α-AlF3(01-12) with one added AlF3 unit, reaction Al* + 3 F* + 2 iPrOH(g) → AlF(OiPr)2(g) + 2 HF(g) at the added Al atom (originally bonded to 5 F), 1.92 nm² cell / RPBE//r2SCAN+rVV10 (remark: r2SCAN+rVV10 missed its lab check on which materials etch) / net reaction energy per atom removed: 2.95 eV
amorphous mixed oxide of indium, gallium and zinc in the atomic proportions 3:1:1, O atom (neighbours In at 2.04 Å (which has 5 O), In at 2.08 Å (5 O), In at 2.11 Å (5 O); 2.85 Å from the defect) at an O vacancy with one H 3.6 Å away (charge -1; as H on metal; the missing O was bonded to 2 In and 1 Zn; the metals nearest to the vacant site are In at 1.6 Å, In at 2.1 Å, In at 2.2 Å, Zn at 2.6 Å and Zn at 3.1 Å) / LAK ΔSCF on r2SCAN geometries (remark: not checked against measurements; a learned potential made the glass; it may ionize in a larger cell; metals trap two of the electrons, and in HSE06 such forms are almost never as stable as charge +1; without the cell's charged background, about 0.2 eV higher per unit of positive charge) / ΔEB(O 1s) with respect to the pristine-film O average: -0.24 eV
In-Zn-O in the amorphous phase (In:Zn at. ratio 2:1), O atom (bonded to 2 In and 2 Zn; 2.64 Å from the defect) at an O vacancy holding one H (charge +1; as H on metal; the missing O was bonded to 3 In; nearest metals In at 2.0 Å, In at 2.3 Å, In at 2.4 Å, In at 3.1 Å and In at 3.2 Å) / r2SCAN (remark: such values missed their lab check; a learned potential made the glass; the structure isn't a minimum in HSE06) / nuclear quadrupole coupling constant C_Q of ¹⁷O: -2.48 MHz / EFG asymmetry parameter η: 0.48
Ga-Zn-O in the amorphous phase (Ga:Zn at. ratio 5:1), Ga atom (bonded to 4 O; 3.81 Å from the defect) at an O vacancy holding two H (charge 0; as two H on metals; the missing O was bonded to 3 Ga; nearest metals Ga at 1.7 Å, Ga at 1.9 Å, Ga at 2.0 Å, Ga at 3.2 Å and Zn at 3.2 Å) / r2SCAN (remark: not checked against measurements; a learned potential made the glass; includes a lasting rearrangement of the glass; with the core hole its sign may differ) / Ga 1s binding energy shift in the initial-state approximation, relative to the Ga mean in the pristine film: -0.07 eV / Ga 1s binding energy shift in the initial-state approximation, relative to the same atom without the defect: -0.18 eV